DFT results

## hexagonal Zr$_5$CoSb$_3$ [P6$_3$/mcm]
r²SCAN+rVV10 results
net magnetization: 0.0 μ_B/atom

## orthorhombic Hf$_5$Ge$_4$ [Pnma], Ar$_\text{i}$ defect
DFT (r2SCAN) results
binding energy of an extra argon atom to the host lattice: -7.47 eV
volume change on inserting one Ar atom: 21.9 Å³
change in total magnetization of the cell upon insertion of one Ar atom: 0.00 Bohr magnetons

## orthorhombic PrNiGe [Pnma]
r²SCAN, from the Fermi surface results
mean plasma frequency: 2.79 eV

## double perovskite Ba2MgWO6 [Fm-3m]
hybrid DFT (HSE06) results
calculated E$_g$: 4.3 eV